| Crystal | Space group | Case | Functional | Result |
|---|---|---|---|---|
| ScPt2In | Fm-3m | temperature: 300 | self-consistent phonons (a learned potential corrected by PBEsol, on DFT's structure as the potential relaxed it when warm) | lowest static phonon frequency in the superlattice at 300 K (SCPH, PBEsol-corrected potential) -16 cm^-1; static SCPH frequency of the lowest cell-doubling mode at 300 K with a PBEsol-corrected potential 39 cm^-1; static frequency of the lowest zone-centre optic mode at 300 K from SCPH using a potential corrected to PBEsol 76 cm^-1; anharmonicity score σ^A at T = 300 K from SCPH using an ML potential corrected to PBEsol 0.41; average atomic volume at 300 K calculated within SCPH on a PBEsol-corrected potential 17.40 Å³/atom; dynamical stabilization temperature (SCPH, PBEsol-corrected potential) 850 K |
| rhombohedral BaHf(BO$_3$)$_2$ | R$\bar{3}$ | - | r2SCAN | constant-volume dP/dT at 300 K calculated with the r2SCAN functional 1.14 MPa/K; magnitude of the thermal pressure coefficient at 300 K (r2SCAN) 1.14 MPa/K |